Computed values

According to hybrid DFT (HSE06), NbRuFeIn [F-43m] has a computed minimum direct band gap of 1.389 eV, a polycrystalline shear modulus in the Voigt-Reuss-Hill approximation of 124.2 GPa, a VRH Young's modulus of 313.5 GPa, an elastic stiffness coefficient c11 of 360.6 GPa, an elastic stiffness coefficient c12 of 148.8 GPa and an elastic stiffness coefficient c44 of 138.2 GPa.
At the DFT (PBEsol) level, Y2TiIrSi2 [P-4m2] shows a D(E) averaged from about 0.2 eV below to about 0.2 eV above EF of 0.901 states/eV per atom, a degree of spin polarisation around EF of -3.03 % and a maximum atom-resolved spin moment of 0.181 μB.
At the DFT (r2SCAN) level, AgCr4MnSe8 [F-43m] (remark: doubtful: it includes the strain energy of another functional's geometry) shows a formation enthalpy of -0.77 eV per atom.
According to EAM (force field), Co4PtPd2Ni3 [P4mm] has a bulk modulus B of 184 GPa.
According to hybrid DFT (HSE06), Hg2Mg5S4Se3 [R3m] (+3% biaxial strain in the (11-20) plane) has a computed minimum direct band gap of 0.991 eV, a ΔE vs. the undeformed cell of 11.62 meV atom⁻¹ and a half-trace of the in-plane stress tensor (compression negative) of 2.535 GPa.
According to SevenNet-l3i5 (machine-learned potential), MgCdZn4Se6 [P3m1] has an elastic stiffness coefficient c44 of 14.84 GPa, an isotropic Poisson ratio (VRH) of 0.344, a longitudinal sound velocity vl (polycrystalline) of 3.930 km s⁻¹, an aggregate shear-wave velocity VS of 1.916 km s⁻¹ and an elastic Debye temperature θD of 218.5 K.
At the DFT (r2SCAN) level, Zr8Zn4InGa3 [Immm] (-3% biaxial strain in the (010) plane) shows an average volume per atom of 18.5 Å³ per atom.
At the PET-MAD-S 1.6 (machine-learned potential) level, SrGeH6 [R-3m] shows a lowest zone-center optical phonon frequency (negative if imaginary) of -241.4 1/cm.